Computed values

formula & symmetry & case & method & remark & result \\
\hline
CaCoF4 & I41/a & (001) surface, 5.5 Å film & r2SCAN+rVV10 & - & surface energy 0.76 J/m² \\
ZrSn2Se6 & R-3 & isolated sheet, 1 layer & HSE06+D3 & - & ionization potential 6.73 eV \\
Zn10STe9 & P1 & neutral tellurium vacancy defect (VTe) (site 6 of 9), 40-atom cell & TASK & - & computed widest gap near the Fermi level 2.026 eV; computed gap between filled and empty levels 2.026 eV \\
HfAs & Cmcm & (1 1 0) facet, 10.0 Å film & hybrid DFT (HSE06) & - & work function 4.43 eV \\
CsSrTeF & P4/nmm & - & DFT (LDA) & - & volume 28.7 Å³ per atom \\
Hf2CBi & P63/mmc & - & DFT (PBEsol) & - & bulk modulus 140 GPa \\
MgCd2ZnTe4 & Cm & - & DFT (r2SCAN) & - & hole mass (harmonic mean over directions) 0.306 m_e \\
Nb2Si & I4/mcm & (1 0 1) facet, 7.8 Å film & hybrid DFT (HSE06) & - & work function 3.87 eV \\
LaTi3O7 & P21/m & chlorine at the oxygen position (ClO) (site 5 of 7), 1 in 28 & hybrid DFT (HSE06) & doubtful: a missing or small moment may come from starting with too little spin, or none & substitution energy 4.38 eV \\
Ba2CaRuO6 & I4/m & fluorine at the oxygen position (FO) (site 2 of 2), 1 in 18 & HISS & not the ground state & net spin moment of the cell 7 μB; largest spin moment on one atom 1.779 μB \\
Cu2SnBi & P-3m1 & - & DFT (PBEsol) & - & formation energy 0.01 eV per atom \\
Zr3TiWSi3 & P-6c2 & niobium at the titanium position (NbTi), 1 in 4 & DFT (r2SCAN) & - & lattice constant a 7.763 Å; lattice constant c 5.287 Å; mean distance from the doped site to its 8 nearest neighbours 2.711 Å; change in volume per atom 0.284 % \\
ZrFe4Al8 & I4/mmm & neutral aluminum vacancy defect (VAl) (14-fold site), 26-atom cell, from the pure elements & hybrid DFT (HSE06) & doubtful: it includes the strain energy of another functional's geometry & formation energy 2.13 eV \\
Ca2Mg5Y & I4/mmm & neutral calcium vacancy defect (VCa), 32-atom cell & HSE12s & - & density of states within about 0.4 eV of the Fermi level 0.622 states/eV per atom \\
Ca2AgGa3Ge4 & P-4m2 & - & DFT (r2SCAN) & - & formation energy -0.27 eV per atom \\
Fe2CrCSn & P4/mmm & neutral Cr-on-Sn antisite, 30-atom cell, from the pure elements & mBEEF & doubtful: it includes the strain energy of another functional's geometry & formation energy 2.23 eV \\